Task: estimate the DFT (LDA) result for orthorhombic ZrHfTi2O8 [C222] (remark: doubtful: it includes the strain energy of another functional's geometry).
Answer: ZrTi3O8–ZrHf3O8 mixing energy (C222 endmembers as reference) 15.90 meV per atom